DFT results

Calculations on Pb4TeSO10 (Cm, #8) with HSE06 (remark: doubtful: it includes the strain energy of another functional's geometry) yield an E_f of -1.2 eV/atom.